Computed values

r2SCAN+U gives Mn₁₆TiSi₁₅O₄₈ (P1) a maximum local magnetic moment of 4.24 μB, a magnetic polarization J of 0.00 T and an energetic preference for ferromagnetism over the lowest-lying alternative ordering of -14 meV per magnetic atom.